Calculated properties

Crystal & Space group & Case & Functional & Remark & Result \\
\hline
intermetallic IrRh2Al3 & #12 & biaxially strained by -3.6% in the (001) plane & GGA-PBEsol & doubtful & energy relative to the unstrained structure 52.77 meV atom⁻¹ \\
Co2NiSi6 (cobalt nickel silicide) & #164 & biaxially strained by -1% in the (0001) plane & PET-OMat-S (machine-learned potential) & - & energy relative to the unstrained structure 2.190 meV atom⁻¹; ⟨σ_∥⟩ (tension positive) -2.726 GPa \\
antiferrodistortive TiSrO3 & - & biaxially strained by -1.2% in the (001) plane & PET-OMat-S (machine-learned potential) & - & energy relative to the unstrained structure 3.397 meV atom⁻¹; ⟨σ_∥⟩ (tension positive) -3.740 GPa \\
LiNbO3 (lithium niobium oxide) & #99 & +1.12% shear deformation between [001] and [110] & MACE-MPA-0 (machine-learned potential) & - & energy relative to the unstrained structure 0.097 meV atom⁻¹; τ 0.218 GPa \\
NdRh3C & Pm-3m & -1.5% biaxial strain in the (001) plane & GGA-PBEsol & - & energy relative to the unstrained structure 6.798 meV atom⁻¹; ⟨σ_∥⟩ (tension positive) -5.075 GPa \\
TiPBr & #187 & biaxially strained by +0.75% in the (0001) plane & rVV10 & - & energy relative to the unstrained structure 1.173 meV atom⁻¹; ⟨σ_∥⟩ (tension positive) 1.046 GPa \\
AlB2-type ZrB2 & - & -3.6% equibiaxial strain in (0001), other strain components zero & PET-MAD-S 1.6 (machine-learned potential) & - & energy relative to the unstrained structure 40.64 meV atom⁻¹; ⟨σ_∥⟩ (tension positive) -19.67 GPa \\
C & #69 & +2% [100] uniaxial strain, lateral dimensions fixed & GFN1-xTB (tight binding) & - & energy relative to the unstrained structure 11.95 meV atom⁻¹; uniaxial stress (+ tensile, − compressive) 21.93 GPa \\
antifluorite K2Te & - & biaxially strained by -0.5% in the (110) plane & DFT-LDA & - & energy relative to the unstrained structure 0.177 meV atom⁻¹; ⟨σ_∥⟩ (tension positive) -0.140 GPa \\
In3GaSbBi3 & #25 & -0.5% [100] uniaxial strain & GGA-PBEsol & - & energy relative to the unstrained structure 0.085 meV atom⁻¹; uniaxial stress (+ tensile, − compressive) -0.201 GPa \\
delafossite RhCuO2 & - & biaxially strained by +2.4% in the (0001) plane & GGA-PBE & - & energy relative to the unstrained structure 8.131 meV atom⁻¹; ⟨σ_∥⟩ (tension positive) 4.652 GPa \\
wurtzite InN & - & biaxially strained by +1% in the (0001) plane & r2SCAN meta-GGA & - & energy relative to the unstrained structure 2.275 meV atom⁻¹; ⟨σ_∥⟩ (tension positive) 2.532 GPa \\
ordered W0.5Mo0.5Te2 & #187 & biaxially strained by +3% in the (0001) plane & rev-vdW-DF2 & - & energy relative to the unstrained structure 19.91 meV atom⁻¹; ⟨σ_∥⟩ (tension positive) 4.103 GPa \\
LiLaAg2 & P4/mmm & -0.8% uniaxial strain along [110] & PET-OMAD-S (machine-learned potential) & - & energy relative to the unstrained structure 0.083 meV atom⁻¹; uniaxial stress (+ tensile, − compressive) -0.143 GPa \\
BeGeP2 & I-42d & +3% uniaxial strain along [001] & PET-OMat-S (machine-learned potential) & - & energy relative to the unstrained structure 6.142 meV atom⁻¹; uniaxial stress (+ tensile, − compressive) 3.735 GPa \\
ordered In0.8Al0.2P0.4Sb0.6 & #160 & biaxially strained by +0.75% in the (0001) plane & GGA-PBEsol & - & energy relative to the unstrained structure 1.017 meV atom⁻¹; ⟨σ_∥⟩ (tension positive) 0.739 GPa \\